## SiGe [P3m1], under uniaxial strain of +1.2% in the [11-20] direction
PBE results
calculated band gap E_g: 0.25 eV
measured: Si0.5Ge0.5 (alloy, amorphous): optical gap = 1.43 eV (film, hydrogenated a-Si,Ge:H, about 50 at.% Ge, magnetron sputtered, Tauc plot)